{"compound": "Cu4CoSn2S7", "space_group": "C2, No. 5", "method": "PBEsol", "remark": "not the ground state", "largest single-site spin moment (m_max) [μB]": 1.902}